Calculated properties

amorphous In-Zn oxide (In:Zn = 1:3), Zn atom (bonded to 4 O at 1.93 to 2.04 Å) (the higher in coupling of 2 such), defect-free, quenched sample 4; HSE06 on r2SCAN geometries (remark: such values missed their lab check; a learned potential made the glass); quadrupole coupling C_Q of ⁶⁷Zn: 22.8 MHz
amorphous InGaZnO4 (cooled at 3 K/ps), Zn atom (bonded to 4 O; 3.23 Å from the defect) at an O vacancy holding one H (charge -1; as H on metal; the missing O was bonded to 3 In; nearest metals In at 1.6 Å, In at 2.1 Å, In at 2.2 Å, Ga at 2.9 Å and Ga at 3.5 Å); LAK on r2SCAN geometries (remark: such values missed their lab check; a learned potential made the glass; metals trap two of the electrons, and in HSE06 such forms are almost never as stable as charge +1); quadrupole coupling C_Q of ⁶⁷Zn: -27.1 MHz
amorphous gallium-zinc oxide (1:2 Ga:Zn), Zn atom (bonded to 4 O; 3.27 Å from the defect) at interstitial H (charge +1; as a hydroxyl; nearest metals Zn at 2.5 Å, Zn at 2.7 Å, Zn at 2.8 Å, Ga at 2.8 Å and Ga at 3.1 Å); HSE06 on r2SCAN geometries (remark: such values missed their lab check; a learned potential made the glass; includes a lasting rearrangement of the glass); quadrupole coupling C_Q of ⁶⁷Zn: 23.6 MHz
amorphous In-Ga-Zn oxide (In:Ga:Zn = 1:1:4), Zn atom (bonded to 4 O at 1.95 to 2.03 Å), defect-free, quenched sample 1; r2SCAN with semicore states (remark: such values missed their lab check; a learned potential made the glass; the sign means little, as η is near 1); quadrupole coupling C_Q of ⁶⁷Zn: -17.1 MHz
amorphous Ga-Zn oxide (Ga:Zn = 1:5), Zn atom (bonded to 4 O; 3.79 Å from the defect) at an O vacancy (charge 0; the missing O was bonded to 4 Zn; nearest metals Zn at 1.4 Å, Zn at 1.9 Å, Zn at 1.9 Å, Ga at 3.3 Å and Zn at 3.5 Å); LAK on r2SCAN geometries (remark: such values missed their lab check; a learned potential made the glass); quadrupole coupling C_Q of ⁶⁷Zn: -36.5 MHz
amorphous InGaZnO_x (In/Ga/Zn molar ratio 1/1/2), Zn atom (bonded to 4 O at 1.85 to 2.06 Å), defect-free, melt-quenched sample 2; HSE06 on r2SCAN geometries (remark: such values missed their lab check; a learned potential made the glass; the sign means little, as η is near 1); quadrupole coupling C_Q of ⁶⁷Zn: -24.7 MHz
amorphous InGaZnO_x (In/Ga/Zn molar ratio 1/3/6), Zn atom (bonded to 4 O; 3.75 Å from the defect) at an O vacancy (charge +2; the missing O was bonded to 1 Ga and 3 Zn; nearest metals Zn at 2.1 Å, Ga at 2.3 Å, Zn at 2.5 Å, Zn at 2.6 Å and Zn at 3.1 Å); LAK on r2SCAN geometries (remark: such values missed their lab check; a learned potential made the glass; includes a lasting rearrangement of the glass); quadrupole coupling C_Q of ⁶⁷Zn: 33.4 MHz
amorphous In-Ga-Zn oxide (In:Ga:Zn = 4:2:3), Zn atom (bonded to 5 O; 3.22 Å from the defect) at interstitial H (charge +1; as a hydroxyl; nearest metals Ga at 2.3 Å, Zn at 2.4 Å, Ga at 2.8 Å, In at 3.1 Å and Zn at 3.2 Å); LAK on r2SCAN geometries (remark: such values missed their lab check; a learned potential made the glass); quadrupole coupling C_Q of ⁶⁷Zn: -17.3 MHz
amorphous InGaZnO_x (In/Ga/Zn molar ratio 2/3/1), Zn atom (bonded to 4 O at 1.98 to 1.99 Å), defect-free, melt-quenched sample 2; LAK on r2SCAN geometries (remark: such values missed their lab check; a learned potential made the glass); quadrupole coupling C_Q of ⁶⁷Zn: 3.2 MHz
amorphous InGaZnO_x (In/Ga/Zn molar ratio 3/2/1), Zn atom (bonded to 5 O; 2.47 Å from the defect) at interstitial H (charge -1; as a hydroxyl; nearest metals Zn at 2.5 Å, Ga at 2.5 Å, In at 2.7 Å, In at 2.8 Å and Ga at 3.0 Å); DFT-r2SCAN (remark: such values missed their lab check; a learned potential made the glass; metals trap two of the electrons, and in HSE06 such forms are almost never as stable as charge +1); quadrupole coupling C_Q of ⁶⁷Zn: -16.4 MHz; field-gradient asymmetry η: 0.74
amorphous InGaZnO_x (In/Ga/Zn molar ratio 2/2/1), Zn atom (bonded to 4 O at 1.85 to 2.13 Å), defect-free, melt-quenched sample 6; LAK on r2SCAN geometries (remark: such values missed their lab check; a learned potential made the glass); quadrupole coupling C_Q of ⁶⁷Zn: -31.5 MHz
amorphous InGaZnO_x (In/Ga/Zn molar ratio 2/1/2), Zn atom (bonded to 4 O at 1.88 to 2.13 Å), defect-free, melt-quenched sample 1; DFT-r2SCAN (remark: such values missed their lab check; a learned potential made the glass; the sign means little, as η is near 1); quadrupole coupling C_Q of ⁶⁷Zn: 41.3 MHz; field-gradient asymmetry η: 0.91
amorphous InGaZnO_x (In/Ga/Zn molar ratio 3/1/2), Zn atom (bonded to 5 O at 1.98 to 2.23 Å), defect-free, melt-quenched sample 3; HSE06 on r2SCAN geometries (remark: such values missed their lab check; a learned potential made the glass); quadrupole coupling C_Q of ⁶⁷Zn: 13.3 MHz
amorphous In-Ga-Zn oxide (In:Ga:Zn = 1:3:2), Zn atom (bonded to 4 O; 3.54 Å from the defect) at an O vacancy (charge 0; the missing O was bonded to 1 In, 1 Ga and 1 Zn; nearest metals Ga at 1.4 Å, Zn at 1.6 Å, In at 2.4 Å, Ga at 3.1 Å and In at 3.4 Å); LAK on r2SCAN geometries (remark: such values missed their lab check; a learned potential made the glass); quadrupole coupling C_Q of ⁶⁷Zn: 26.1 MHz
amorphous indium-zinc oxide (1:5 In:Zn), Zn atom (bonded to 4 O at 1.93 to 2.01 Å) (the higher in coupling of 2 such), defect-free, melt-quenched sample 1; HSE06 on r2SCAN geometries (remark: such values missed their lab check; a learned potential made the glass); quadrupole coupling C_Q of ⁶⁷Zn: 25.3 MHz
amorphous In-Ga-Zn oxide (In:Ga:Zn = 10:1:1), Zn atom (bonded to 4 O; 2.93 Å from the defect) at interstitial H (charge -1; as a hydroxyl; nearest metals In at 2.5 Å, In at 2.8 Å, In at 2.8 Å, Ga at 2.8 Å and Zn at 2.9 Å); LAK on r2SCAN geometries (remark: such values missed their lab check; a learned potential made the glass; it may ionize in a larger cell; metals trap two of the electrons, and in HSE06 such forms are almost never as stable as charge +1; includes a lasting rearrangement of the glass); quadrupole coupling C_Q of ⁶⁷Zn: -17.3 MHz